Crystal	Case	Functional	Sn 5p weight in the excess-electron MO of the relaxed anion [%]	N 2p weight in the excess-electron MO of the relaxed anion [%]	Root-mean-square (RMS) radius of the orbital occupied by the extra electron in the geometry-optimized anion [Å]
gaseous Sn(NEtMe)	name: (ethylmethylamido)tin	ωB97M-V//ωB97X-D3(BJ)	90	6	2.3